formula & symmetry & case & theory & remark & result \\
\hline
orthorhombic tantalum(V) nitride & - & P_N defect, 8f site, 4-fold Ta coordination, ⟨d⟩ = 2.12 Å & r2SCAN with HSE06 band edges & a charge may not be stable & (2+/0) level relative to the valence band maximum 1.79 eV; (2+/0) level's depth below the conduction band minimum 0.48 eV \\
cubic InAl₃As₄ & #215 & Co_Al defect, ordered alloy & DD-RSH-CAM & may be too deep; less sure for a partly filled d or f shell; this method missed its lab check & (0/-) level relative to the valence band maximum 0.25 eV; (0/-) level's depth below the conduction band minimum 2.01 eV \\